formula	space group	system	theory	remark	result
α-alumina	R-3c	zirconium–hydrogen defect pair (Zr_Al–H_i), charge -2, spin 1, about C3 symmetry, nucleus: Zr with 1 H at 1.78 Å and 6 O at 2.15 to 2.26 Å, part of the defect and with the most spin	DD-PBE0 on HSE06 geometries	hardly checked against measurements for such a metal; much of the isotropic part may be the PAW potential's error; the isotropic part is numerically unsure by about 3 MHz; the orbital term is left out, and may be large; the isotropic part lacks core polarization	isotropic ⁹¹Zr hyperfine coupling a 143 MHz
N vacancy with added H near the interface of Si3N4 on the polar faces of Al0.25Ga0.75N	-	N-face (000-1) Al0.25Ga0.75N/a-Si3N4 interface 2, 1.4 Å into the Si3N4	HISS	one site in one model; the passivant doesn't stay bonded at the defect; its depth differs with its charge; not checked against measurements	passivation reaction energy (negative if exothermic) exchanging atoms with H2 molecules (Fermi level at mid-gap of Al0.25Ga0.75N) -1.96 eV